Al6AsP2Sb3 [Cm] / HSE06@PBE / calculated direct band gap: 0.976 eV
monoclinic GeZr2O6 [C2, no. 5], +1.5% strain along the [001] axis, no transverse cell relaxation / HSE06@PBE / calculated direct band gap: 6.233 eV